Computed values

Crystal; Case; Method; Remark; Result
Si on the Al sublattice at the Σ9 (221)[1-10] symmetric tilt GB of CsCl-ordered NiAl; on an Al site at a distance of 2.3 Å from the grain boundary plane, 1 solute atom per 0.74 nm² of boundary; DFT (r2SCAN); not checked against measurements; solute segregation energy, referenced to a substitutional site in bulk NiAl (negative values favour segregation) -0.30 eV
CoSi2(111) without adsorbates, its outer trilayer consisting of one Co plane between two Si planes; "C atom (in C8H21N2Si; bonded to 2 H, N and C; one of 4 alike) of reacted SiH2(NEt2)2 (split into C8H21N2Si (on Co and Si) and H (on Co)), surface coverage 0.91 nm⁻²"; r²SCAN+rVV10; other products may be lower; "bond distance R(C–H) 1.09 Å; bond distance R(C–N) 1.50 Å; length of the C–C bond 1.52 Å; height relative to the topmost heavy atom of the surface before adsorption 2.7 Å"
non-crystalline In–Ga–Zn oxide with [In]:[Ga]:[Zn] = 3:1:1; In atom (bonded to 6 O at 2.13 to 2.20 Å), pristine structure from quench run 1; HSE06 on r²SCAN geometries; "such values missed their lab check, which had only other elements; a learned potential made the glass; the sign means little, as η is near 1"; ¹¹⁵In NQCC (C_Q) -133 MHz
monoclinic (P21/c) Hf0.5Zr0.5O2 with Ba on 3.12% of the cation sites and compensating vacancies on 1.56% of the O sites; clamped to the polar phase's (111) plane at +1% biaxial strain, in its own lowest orientation, one quasi-random Zr16Hf15BaO63 cell; DFT (PBEsol); not checked against measurements; "orientationally averaged static dielectric constant, clamped cell 20.8; ε⊥ at constant strain (long axis ≈55°, twofold axis ≈55° to the film normal, normal within the obtuse monoclinic angle) 22.5; average high-frequency dielectric constant ε∞ 5.31; smallest eigenvalue of the static εr tensor at zero strain change 18.0; intermediate principal static dielectric constant at constant strain 21.7; largest eigenvalue of the static dielectric tensor at fixed strain 22.8"
gas-phase reaction Zr(N(CH3)2)4 + Si(NH2)4 → Zr(NHSi(NH2)3)(N(CH3)2)3 + HN(CH3)2; "second reactant: a molecular model of an amino group; surface modeled: silicon nitride"; PBE0-D3(BJ)//ωB97X-D3(BJ); "not checked against measurements; the new group bends back onto the metal, which a surface may not allow"; reaction enthalpy ΔHr (298 K) -39.2 kJ mol⁻¹
gaseous ScCp; name: (cyclopentadienyl)scandium; PBE0-D3(BJ)//ωB97X-D3(BJ); not checked against measurements; "ionisation energy (vertical) 5.51 eV; first adiabatic ionization energy 5.45 eV; vertical electron affinity 0.50 eV; adiabatic electron affinity 0.54 eV; vertical detachment energy (VDE) of the anion 0.57 eV"
the second transition state in the aqueous cleavage of the Si-O bond of Si(OSiH3)2F-OSiH3 (a cluster model of SiO2) by water (helped by NH3); "3 further explicit waters, etchant at 1 mol/L, associative path; at this point: 2 H transfers"; ωB97M-V/SMD//B3LYP-D4; -; "Si-O Wiberg bond order (bond to the leaving group) 0.68; intrinsic atomic orbital partial charge on the central silicon atom 1.90 e; q_IAO(leaving O) -1.02 e"
t-ZrO2 (101) slab in vacuum (P42/nmc, 8 cation layers); Miller indices referred to a 3.6 × 3.6 × 5.2 Å cell, clean surface; r²SCAN+rVV10; not checked against measurements; "interlayer spacing between cation layers 1 and 2 (numbered from the surface, averaged over both faces) 2.905 Å; interlayer spacing between cation layers 2 and 3 (numbered from the surface, averaged over both faces) 2.952 Å; interlayer spacing between cation layers 3 and 4 (numbered from the surface, averaged over both faces) 2.954 Å; interlayer spacing between cation layers 4 and 5 (numbered from the surface, averaged over both faces) 2.956 Å"